Task: estimate the r²SCAN+rVV10 result for a surface W atom (bonded to H and 10 W, and to Mo of the adsorbate; level with the adsorbate-free surface's top heavy atom) beside reacted Mo(NMe2)4 (split into C8H22MoN4 (on W) and 2 × H (on W)) on clean (110) surface of tungsten (coverage 0.88 × 10¹⁴ cm⁻²) (remark: other products may be lower).
Answer: bond length W-H 1.87 Å, shortest bond length W-W 2.70 Å, longest bond length W-W 3.25 Å and bond length W-Mo (to the adsorbate) 2.64 Å